Computed values

C₁₀H₂₀O₂Si [P1̄, #2] by r²SCAN+rVV10 shifted to the HSE06 gap => refractive index (589 nm, 25° from c) 1.61, refractive index at 589 nm in a direction 32° from the a axis 1.62, principal refractive index at 589 nm (29° from b) 1.63
HgBiYO₄ [C2/m, #12] by r²SCAN shifted to the HSE06 gap => real part of the refractive index for E ∥ b at 589 nm 2.25, refractive index nearly perpendicular to (100) at a wavelength of 589 nm 2.32, refractive index (589 nm, 8° from c) 2.51